transition-state theory on HSE06-D3(BJ)//r²SCAN+rVV10 run on a-SiO2 with an OH site density of 4.1 sites/nm², dichlorobis(cyclopentadienyl)hafnium adsorbed on a full inhibitor layer of bis(dimethylamino)dimethylsilane (bound by SiMe2(NMe2)2 + H* → SiC4H12N* + C2H7N; 2.1 per nm²), less one molecule per cell,, at a gas pressure of 10 Pa, in a 1.45 nm² simulation cell (remark: not checked against measurements; one patch of a glass that a learned potential made; the reference layer relaxed to a lower form; the slab has a lower form; with estimated vibrations) finished: log10 of the equilibrium site occupancy (fraction of sites) by the intact molecule at 250 °C, neglecting reactions = -5.1